Simulation summary

Within r2SCAN meta-GGA, a (001)-cut slab of scandium nitride (~14 Å thick, outermost Sc replaced by In) is found to have a VBM depth below vacuum of 4.0 eV.
The (11-20) surface of KBiO3 (R-3c) (9.1 Å film) was studied in DFT (PBE), where its surface energy per unit area equals 0.6 J/m2.
Within DFT (PBEsol), the (001) surface of rock-salt GaN (Fm-3m) (10.6 Å film) is found to have a calculated energy gap of 0.0 eV. As measured, bulk GaN (P63mc) has a band gap of 3.3 eV (0 K, direct).
Within DFT (PBEsol), a neutral missing gallium atom (v_Ga) (site 2 of 2) in Ga2In3As5 (No. 8) (supercell of 40 atoms) is found to have a calculated E_LUMO − E_HOMO of 0.000 eV.